Calculated properties

wurtzite GaN (P63mc), Fe on Ga's site next to S on N's site, charge 0, spin 2, about Cs symmetry, nucleus: Ga with 4 N at 1.90 to 1.97 Å, 3.27 Å from the atom with the most spin, mean of 2 alike by r²SCAN on HSE06 geometries -> ⁶⁹Ga quadrupolar coupling constant C$_{Q}$ -13.4 MHz, spin-up minus spin-down electron count in the atom's Voronoi cell 0.006 electrons